Simulation summary

r2SCAN gives tetragonal Li2CaPbF8 (space group I-4, tetragonal) a nearest neighbours (Li–F) of 1.89 Å, a nearest neighbours (Pb–F) of 2.15 Å and a nearest neighbours (Ca–F) of 2.30 Å.

r2SCAN+rVV10 gives tetragonal ordered Sr0.5Ca0.5Bi3 (space group P4/mmm, tetragonal) a nearest neighbours (Bi–Bi) of 3.48 Å, a nearest neighbours (Ca–Bi) of 3.48 Å and a nearest neighbours (Sr–Bi) of 3.53 Å.

r2SCAN+U gives monoclinic KTlPu2Br8 (space group P2/m, monoclinic) a nearest neighbours (Pu–Br) of 2.82 Å, a nearest neighbours (K–Br) of 3.22 Å and a nearest neighbours (Tl–Br) of 3.25 Å.

r2SCAN+U gives LiNiO2 (space group P21/c) a nearest neighbours (Ni–O) of 1.90 Å and a nearest neighbours (Li–O) of 2.02 Å.

r2SCAN predicts that CuAu2F8 (space group P21/c) has a nearest neighbours (Au–F) of 1.90 Å and a nearest neighbours (Cu–F) of 1.92 Å.

r2SCAN gives monoclinic K2PuF7 (space group C2/c, monoclinic) a nearest neighbours (Pu–F) of 2.13 Å and a nearest neighbours (K–F) of 2.65 Å.

r2SCAN gives triclinic Ti7S12 (space group P-1, triclinic) a nearest neighbours (Ti–S) of 2.35 Å.

r2SCAN predicts that tetragonal Y2Ru4Ge3P (space group P4mm, tetragonal) has a nearest neighbours (Ru–P) of 2.32 Å, a nearest neighbours (Ru–Ge) of 2.42 Å, a nearest neighbours (Y–Ru) of 3.16 Å and a nearest neighbours (Y–Ge) of 3.18 Å.

r2SCAN+rVV10 predicts that monoclinic KAgPuSeS2 (space group P21/m, monoclinic) has a nearest neighbours (Ag–S) of 2.52 Å, a nearest neighbours (Ag–Se) of 2.67 Å, a nearest neighbours (Pu–S) of 2.71 Å and a nearest neighbours (K–S) of 3.23 Å.

r2SCAN+rVV10 predicts that C6H38B2MgN18 (space group R-3) has a nearest neighbours (N–H) of 1.02 Å, a nearest neighbours (B–H) of 1.22 Å, a nearest neighbours (C–N) of 1.31 Å and a nearest neighbours (Mg–N) of 2.21 Å.

r2SCAN predicts that orthorhombic Pb2YAlS5 (space group Cmc21, orthorhombic) has a nearest neighbours (Al–S) of 2.21 Å, a nearest neighbours (Y–S) of 2.68 Å and a nearest neighbours (Pb–S) of 2.79 Å.

r2SCAN gives cubic YPt4Au (space group F-43m, cubic) a nearest neighbours (Pt–Pt) of 2.65 Å, a nearest neighbours (Pt–Au) of 3.12 Å and a nearest neighbours (Y–Pt) of 3.12 Å.

r2SCAN gives hexagonal LuAgSi (space group P-62m, hexagonal) a nearest neighbours (Ag–Si) of 2.63 Å and a nearest neighbours (Lu–Si) of 2.89 Å.

r2SCAN predicts that orthorhombic HfTaB4 (space group Immm, orthorhombic) has a nearest neighbours (B–B) of 1.79 Å, a nearest neighbours (Hf–B) of 2.47 Å and a nearest neighbours (Ta–B) of 2.47 Å.

r2SCAN predicts that orthorhombic Zr5Zn3 (space group Cmmm, orthorhombic) has a nearest neighbours (Zr–Zn) of 2.86 Å and a nearest neighbours (Zr–Zr) of 2.96 Å.

r2SCAN predicts that tetragonal ordered LaCu2In0.5Al1.5 (space group P-4m2, tetragonal) has a nearest neighbours (Cu–Al) of 2.47 Å, a nearest neighbours (Cu–In) of 2.62 Å and a nearest neighbours (La–Cu) of 3.27 Å.

r2SCAN gives Au8Zn2Si (space group Cm) a nearest neighbours (Au–Si) of 2.44 Å and a nearest neighbours (Au–Zn) of 2.61 Å.

r2SCAN gives tetragonal DyCo4B4 (space group P42/nmc, tetragonal) a nearest neighbours (B–B) of 1.75 Å, a nearest neighbours (Co–B) of 2.04 Å and a nearest neighbours (Dy–Co) of 2.81 Å.

r2SCAN+rVV10 predicts that triclinic Ba3Pt4Bi4 (space group P-1, triclinic) has a nearest neighbours (Pt–Bi) of 2.70 Å and a nearest neighbours (Ba–Pt) of 3.21 Å.

r2SCAN predicts that trigonal CaMnSe2 (space group P-3m1, trigonal) has a nearest neighbours (Mn–Se) of 2.76 Å and a nearest neighbours (Ca–Se) of 2.94 Å.

r2SCAN gives orthorhombic Eu2PdZn (space group Pmc21, orthorhombic) a nearest neighbours (Pd–Zn) of 2.61 Å, a nearest neighbours (Eu–Pd) of 3.10 Å and a nearest neighbours (Eu–Zn) of 3.14 Å.

r2SCAN predicts that palladinite (palladium oxide) has a nearest neighbours (Pd–O) of 2.03 Å.

r2SCAN predicts that orthorhombic SmCoGa2 (space group Cmmm, orthorhombic) has a nearest neighbours (Co–Ga) of 2.40 Å and a nearest neighbours (Sm–Ga) of 3.11 Å.

r2SCAN+U gives monoclinic Ca6Co5O15 (space group C2, monoclinic) a nearest neighbours (Co–O) of 1.83 Å and a nearest neighbours (Ca–O) of 2.31 Å.